HSE06 predicts that a Ge dangling bond (backed by three Ge) near the interface of GeO2 on Ge(001) (0.9 Å into the Ge from interface 1, total charge -1, reaction: Ge-H + H in a bond of the channel → bare Ge + H2) (remark: one path at one site in one model; the bonds that change differ from those named; not checked against measurements) has an energy of the initial state relative to the neutral dangling bond alone, H2 in the gas and an electron at the conduction edge of Ge of 0.60 eV, an energy of the transition state relative to the neutral dangling bond alone, H2 in the gas and an electron at the conduction edge of Ge of 1.16 eV and an energy of the final state relative to the neutral dangling bond alone, H2 in the gas and an electron at the conduction edge of Ge of -0.51 eV.
PBEsol predicts that Zr on Cu's site in theta-CuAl2 (I4/mcm) (remark: not checked against measurements) has a ΔE_f at a hydrostatic volume change ΔV/V_0 = -1.5% of 195 meV, a ΔE_f at a hydrostatic volume change ΔV/V_0 = +1.5% of -188 meV, a formation energy relative to the unstrained crystal at -2% biaxial strain in the (001) plane of 55 meV, a formation energy relative to the unstrained crystal at +2% biaxial strain in the (001) plane of -44 meV, a change in defect formation energy at -1% strain under uniaxial stress along [100] of 4 meV and a change in defect formation energy at +1% strain under uniaxial stress along [100] of -5 meV.
LAK on r²SCAN geometries gives an O atom (bonded to 2 In, 1 Ga and 1 Zn; 3.33 Å from the defect) at an O vacancy (charge +2; the missing O was bonded to 3 In and 1 Ga; nearest metals In at 2.2 Å, Ga at 2.4 Å, In at 2.4 Å, In at 2.6 Å and Ga at 3.4 Å) in amorphous InGaZnO₄ (a-InGaZnO₄) (remark: such values missed their lab check; a learned potential made the glass) a ¹⁷O quadrupolar coupling constant C_Q of -1.57 MHz.
binary-encounter-Bethe (BEB) theory on Hartree-Fock orbitals with an ωB97M-V threshold predicts that gaseous Te(iPr)2 (name: diisopropyltellurium) (remark: not checked against measurements) has an electron-impact ionisation rate coefficient for Maxwellian electrons at kT = 2 eV of 1.3e-15 m³/s, an electron-impact ionisation rate coefficient for Maxwellian electrons at kT = 3 eV of 7.4e-15 m³/s, an electron-impact ionisation rate coefficient for Maxwellian electrons at kT = 5 eV of 3.7e-14 m³/s and an electron-impact ionisation rate coefficient for Maxwellian electrons at kT = 10 eV of 1.7e-13 m³/s.
r²SCAN ΔSCF on r²SCAN+rVV10 geometries gives a surface Ti atom (bonded to 5 N, and to N of the adsorbate; 0.1 Å below the adsorbate-free surface's top heavy atom) beside intact adsorbed BuNH2 on clean TiN(100) slab (areal coverage of 0.86 per square nanometer) (remark: its lab check passed, but had no case like this; its calibration, in a metal, may not carry over) a Ti 2p3/2 binding energy (referenced to the Fermi level, calibrated to one measured line) of 454.88 eV.
r²SCAN+rVV10//rev-vdW-DF2 predicts that Ir(111) with adsorbed Zn(C₂H₅)Cl (remark: the same calculation in rev-vdW-DF2 missed its lab check on binding energies; a bond is so stretched that an adsorbate may be little more than its pieces; some starts fell apart, so it may be short-lived) has a harmonic Gibbs free energy of adsorption at 10 Pa and 200 °C of -0.76 eV, a harmonic Gibbs free energy of adsorption at 10 Pa and 300 °C of -0.53 eV and a harmonic Gibbs free energy of adsorption at 10 Pa and 400 °C of -0.29 eV.
r2SCAN predicts that F on O's site next to interstitial H in anatase TiO2 (I41/amd) (charge +2) has a Bader partial charge q on one oxygen atom lying 2.0 Å from the defect center of -1.33 e, a Bader partial charge q on one oxygen atom lying 2.1 Å from the defect center of -1.18 e, a Bader partial charge q on one oxygen atom lying 2.2 Å from the defect center of -1.18 e, an average Bader charge of 2 Ti atoms 2.4 Å from the defect center of 2.33 e, a Bader partial charge q on one oxygen atom lying 2.7 Å from the defect center of -1.18 e and an average Bader charge of 2 Ti atoms 2.9 Å from the defect center of 2.32 e.
transition-state theory on RPBE//r²SCAN+rVV10 predicts that the etch step (*Ge)3GeCl + HF(g) → (*Ge)2GeClF + *GeH (HF breaking the Ge-Ge back bond) on Cl-Ge(111) surface with each top Ge atom singly terminated (lateral cell size: 1.25 nm²) (remark: r2SCAN+rVV10 missed its lab check on barriers) has a decadic logarithm of the barrier-crossing frequency per vacant site in s⁻¹ from the gas at 1 Torr and 25 °C of -43.6, a decadic logarithm of the barrier-crossing frequency per vacant site in s⁻¹ from the gas at 1 Torr and 250 °C of -23.8 and a decadic logarithm of the barrier-crossing frequency per vacant site in s⁻¹ from the gas at 1 Torr and 600 °C of -13.2.
DD-PBE0 predicts that an O₂ molecule at an interstitial site in amorphous InGaZnO with an In:Ga:Zn ratio of 2:1:2 (remark: a learned potential made the glass; not checked against measurements, and a related check on crystals missed) has a standard deviation over sites beside voids of the effective correlation energy U of 0.17 eV.
r²SCAN-D4//ωB97X-D3(BJ) predicts that Cl⁻ production by DEA to gas-phase InCl(OH)₂ with In(OH)₂ as the neutral fragment (remark: not checked against measurements) has an E_th (thermochemical, 0 K) of 0.10 eV.
DD-r²SCAN predicts that interstitial H in C (Fd-3m) (net spin 1 μB at charge 0 and 0 μB at charge -1) (remark: such values missed their lab check) has a full width at half maximum of the emission band at 0 K for electron capture at charge 0 of 0.29 eV and a luminescence band width at 0 K for capture of a hole by the defect with charge -1 of 0.27 eV.
LAK on r²SCAN geometries predicts that a Zn atom (bonded to 4 O; 3.86 Å from the defect) at an O vacancy (charge +2; the missing O was bonded to 1 In, 1 Ga and 2 Zn; nearest metals Ga at 1.9 Å, In at 2.4 Å, Zn at 2.4 Å, Zn at 2.9 Å and Zn at 3.0 Å) in amorphous In-Ga-Zn oxide (In:Ga:Zn = 3:1:2) (remark: such values missed their lab check; a learned potential made the glass; includes a lasting rearrangement of the glass; the sign means little, as η is near 1) has a ⁶⁷Zn quadrupole coupling constant (C_Q) of -21.7 MHz.
PBEsol predicts that interstitial Ca in diamond cubic Si (Fd-3m) (in the lowest form on its migration path) (remark: the same calculation in r2SCAN missed its lab check) has a diagonal component of the isotropic elastic dipole tensor, P_11 = P_22 = P_33 (charge state +2, E_F at VBM, positive for lattice expansion) of 13.6 eV.
optB88-vdW//rev-vdW-DF2 gives Mo(110) with adsorbed BHBr₂ (remark: the same calculation in rev-vdW-DF2 missed its lab check on binding energies; some starts fell apart, so it may be short-lived) a harmonic Gibbs free energy of adsorption at 10 Pa and 200 °C of -1.40 eV, a harmonic Gibbs free energy of adsorption at 10 Pa and 300 °C of -1.13 eV and a harmonic Gibbs free energy of adsorption at 10 Pa and 400 °C of -0.87 eV.
PBEsol gives substitutional Co on the Ru site at the Σ3 (112)[11̄0] symmetric tilt grain boundary of CsCl-type RuAl (1 solute atom per 0.87 nm²) (remark: not checked against measurements) a solute segregation energy to the energetically preferred site from a substitutional site in bulk RuAl (negative if bound) of 0.01 eV.
transition-state theory on r²SCAN+rVV10 gives methoxo(methyl)bis(methylcyclopentadienyl)hafnium adsorbed on β-phase Si₃N₄(0001) covered by 6.0 OH and 6.0 NH per nm² (1.50 nm² periodic slab model) (remark: not checked against measurements; the slab has a lower form) an activation energy for molecular desorption from the Arrhenius equation at 250 °C of 1.01 eV, a lg(A/s⁻¹) for desorption of the undissociated molecule, T = 250 °C of 19.7, a log10 of the first-order rate constant for molecular desorption in s⁻¹ at 150 °C of 7.6, a log10 of the first-order rate constant for molecular desorption in s⁻¹ at 250 °C of 9.9, a log10 of the first-order rate constant for molecular desorption in s⁻¹ at 350 °C of 11.5 and a log10 of the first-order rate constant for molecular desorption in s⁻¹ at 450 °C of 12.6.
PBEsol gives the (0 0 1̄)//(0 2 3̄) asymmetric boundary (42°) in FeB-structured TiSi (remark: not checked against measurements) a grain boundary energy (γ_gb) of 1.52 J/m^2.
rev-vdW-DF2//r²SCAN+rVV10 gives the reaction [C4H9S]* + RuCpEt(CO)2 → Et* + [C4H9S]Ru(C5H5)(CO)2 (RuCpEt(CO)2 = dicarbonyl(cyclopentadienyl)(ethyl)ruthenium) at a full inhibitor layer of butanethiol (bound by BuSH → C4H9S* + ½ H2; 5.7 per nm²) on bare Ru(0001) surface (1.57 nm² periodic slab model) (remark: not checked against measurements; from a constrained structure, not a true saddle) an apparent activation energy relative to the separated reactants of 5.81 eV and a transition-state energy relative to the adsorbed state of 6.10 eV.
r²SCAN+rVV10 predicts that the reaction SiH3(nBu) → C4H11Si* + H* (by C-H scission; SiH3(nBu) = butylsilane) on bare W(110) surface (1.13 nm² periodic slab model) has a C–H separation at the saddle point for the bond that breaks of 1.58 Å and a minimum possible magnitude of the transition state's imaginary frequency of 989 cm-1.
ωB97M-V//PBE0-D3(BJ) predicts that the gas-phase reaction VEt4 + H2O → VEt3(OH) + C2H6 (remark: not checked against measurements) has a molar enthalpy of reaction, Δ_rH_m, at 298 K of -157.1 kJ mol⁻¹, a Gibbs free energy change of the reaction at 298 K and 1 bar of -159 kJ mol⁻¹, a Gibbs free energy change of the reaction at 500 K and 1 bar of -161 kJ mol⁻¹ and a Gibbs free energy change of the reaction at 700 K and 1 bar of -164 kJ mol⁻¹.
HSE06 on r²SCAN geometries gives an O atom (bonded to 2 In and 2 Zn; to 2 In and 1 Zn without the defect; 3.80 Å from the defect) at an O vacancy (charge 0; the missing O was bonded to 2 In and 2 Zn; nearest metals Zn at 1.6 Å, In at 1.7 Å, In at 2.4 Å, Zn at 2.4 Å and Zn at 3.7 Å) in amorphous phase of In-Ga-Zn-O with 2:1:3 cation stoichiometry (remark: such values missed their lab check; a learned potential made the glass; the sign means little, as η is near 1) a ¹⁷O quadrupolar coupling constant C_Q of 3.54 MHz.
PBEsol gives Y_Al in the TiN(001)/a-Al₂O₃/TiN(001) stack with 5.2 excess O per nm² (3.6 Å from the electrode's outer plane at interface 1, in the amorphous Al2O3, at a site bonded to 1 N + 5 O, 8.6×10¹³ per cm²) (remark: one site in one model; the defect moves or rebonds away from this site; includes a wider rearrangement of the stack; not checked against measurements) a formation energy at the electrode's Fermi level (against hcp Y and fcc Al) of -2.04 eV.
harmonic transition-state theory on rev-vdW-DF2 gives SiF₂CH₃* → CH₃* + SiF₂* on Si-terminated IrSi(011) (lattice parameters b < a < c) (remark: this method missed its lab check on barriers) a log10 k_f(200 °C) in s⁻¹ of 6.1, a log10 k_f(300 °C) in s⁻¹ of 7.3, a log10 k_f(400 °C) in s⁻¹ of 8.1 and a base-10 logarithm of the per-site reverse rate constant in s⁻¹ at 300 °C and unit coverages of 2.1.
HSE06 + transition-state theory with a kT/h prefactor predicts that O-vacancy defect near the interface of an amorphous Al₂O₃ film on amorphous InGa₃Zn₂O₈ (1.3 Å into the amorphous Al2O3 from interface 2, total charge 0, reaction: the O vacancy + H2 → 2 H on its cations) (remark: one path at one site in one model; not checked against measurements) has a log10(k_forward [s⁻¹]), ZPE included, at 125 °C of 10.2, a log10(k_forward [s⁻¹]), ZPE included, at 400 °C of 11.6, a common logarithm of the zero-point-corrected back-reaction rate in s⁻¹ at 125 °C of -7.1 and a common logarithm of the zero-point-corrected back-reaction rate in s⁻¹ at 400 °C of 1.3.